Experiment gives CdSe (P63mc) a band gap of 1.8 eV (0 K). DD-r2SCANH gives tetragonal CdSe [#136] a theoretical smallest direct gap of 2.109 eV.